scandium silver bromide (ScAgBr4) (P2/m, monoclinic), free-standing 2D crystal, thickness of 2 layers
functional: LDA
electron affinity (EA): 4.95 eV

orthorhombic PdS2 (Pbca), sheet, 2 layers
functional: rev-vdW-DF2
electron affinity (EA): 4.77 eV

(11-20)-oriented AlInPSb surface (R3m, rhombohedral), 6.4 Å slab
functional: PBEsol+D3(BJ)
electron affinity (EA): 4.61 eV

AgCuGa2O4 (P-6m2), (11-20) surface, 6.0 Å film
functional: GGA-PBEsol
electron affinity (EA): 4.36 eV